r²SCAN run on MgRhCu₄ intermetallic [F4̄3m] finished: real dielectric function ε1(633 nm) = -10, imaginary relative permittivity (2nk) at 633 nm = 31
r²SCAN run on YPd₂AgGa₂ intermetallic [P3̄m1] finished: real dielectric function ε1(633 nm) = -14, imaginary relative permittivity (2nk) at 633 nm = 12
r²SCAN run on Ca₅Pt₂Ag₂ intermetallic [Cmce] finished: real dielectric function ε1(633 nm) = -5.1, imaginary relative permittivity (2nk) at 633 nm = 10
r²SCAN run on ThNi2 [P6/mmm] finished: real dielectric function ε1(633 nm) = -4.1, imaginary relative permittivity (2nk) at 633 nm = 26